Computed values

At the r2SCAN level, the (110) surface of YPdNiIn (F-43m) (4.6 Å film) shows a work function of 3.15 eV.

According to r2SCAN+D4, neutral Zn on the Te site in CdZn3Se3Te (R3m) (32-atom simulation cell) has a net spin moment of the cell of 2 μB and a largest spin moment on one atom of 0.237 μB.

At the PET-OMat-S (machine-learned potential) level, the (100) surface of CeAgSi2 (Cmcm) (8.3 Å film) shows a surface energy of 1.25 J/m².

At the r2SCAN50 level, Li5SbO5 (C2/m) shows a calculated band gap of 8.28 eV.

According to PBEsol, a Cd dopant on a Ga site in La2Ni2Ga (C2/c) (site fraction 1/6) has a density of states within about 0.4 eV of the Fermi level of 0.760 states/eV per atom.

At the LDA level, BaSrSnTiO6 (F-43m) shows a volume of 12.6 Å³ per atom.

At the HSE06 level, a Nb dopant on a Ti site in Cr2TiO4 (C2/c) (site fraction 1/4) shows a calculated widest gap near the Fermi level of 1.536 eV, a calculated gap between filled and empty levels of 1.388 eV, a net spin moment of the cell of 1 μB and a largest spin moment on one atom of 3.174 μB.

According to PBEsol, Ta3NbCo8 (Imm2) has a magnetic moment of 0.06 μB per atom.

At the optB88-vdW level, a neutral Ti vacancy (next to 1 Al, 12 Mn and 3 Ti) in Ti3Mn8Al (P3m1) (36-atom cell) shows a density of states within about 0.4 eV of the Fermi level of 1.174 states/eV per atom.

According to r2SCAN+rVV10, the (101) surface of Ti4FeRh (P4/mmm) (11.4 Å film) has a work function of 3.39 eV.

According to PBEsol+SOC, the (100) surface plane of FePd2Cu (I4/mmm) (5.8 Å thick film) has a density of states within about 0.2 eV of the Fermi level of 1.000 states/eV per atom, a largest spin moment on one atom of 3.252 μB and a largest orbital moment on one atom, in size of 0.116 μB.

At the r2SCAN level, AgNi2Pd2Sn (Imm2) (remark: doubtful: the cell and its end members may not have kept one structure) shows an energy of mixing from AgNi4Sn and AgPd4Sn in the F-43m structure of -8.066 meV/atom.